tetragonal Mg₂CdZn₂S₅ (I4̄m2), (100) surface plane, 3.9 Å film by N12 (remark: doubtful: it includes the strain energy of another functional's geometry) => surface energy γ 0.3 J/m^2
tetragonal V₅GaGe₂ (I4/mcm), (101) surface plane, 6.4 Å film by PBEsol => surface energy γ 2.3 J/m^2
Ca3VN3 (Cmcm), (001) surface, 10.0 Å film by r2SCAN => surface energy γ 0.9 J/m^2
tetragonal ZrBi (P4/nmm), (101) surface plane, 13.4 Å film by r2SCAN => surface energy γ 1.1 J/m^2
orthorhombic V₃Mo (Immm), (010) surface plane, 12.8 Å film by HSE06 (remark: doubtful: it includes the strain energy of another functional's geometry) => surface energy γ 2.8 J/m^2
monoclinic RhTaO₄ (P2/c), (001) surface plane, 5.1 Å film by MACE-MPA-0 (machine-learned potential) => surface energy γ 1.1 J/m^2
orthorhombic MgCoAs (Pnma), (110) surface plane, 5.0 Å film by MACE-MPA-0 (machine-learned potential) => surface energy γ 1.1 J/m^2
tetragonal Hg₅S₂Se₂Te (I4̄m2), (100) surface plane, 8.7 Å film by PBEsol => surface energy γ 0.2 J/m^2
rhombohedral Mg₂YPd₄Al (R3̄m), (112̄0) surface plane, 9.0 Å film by PET-OMat-S (machine-learned potential) => surface energy γ 1.0 J/m^2
Mn2Fe4Ni (R-3m), (11-20) surface, 4.8 Å film by PBEsol (remark: doubtful) => surface energy γ 3.2 J/m^2
tetragonal HfNi₂Si₂ (I4/mmm), (100) surface plane, 3.7 Å film by PBEsol => surface energy γ 2.3 J/m^2
orthorhombic BaScAgS₂Se (Cmcm), (110) surface plane, 7.7 Å film by r2SCAN+rVV10 => surface energy γ 0.6 J/m^2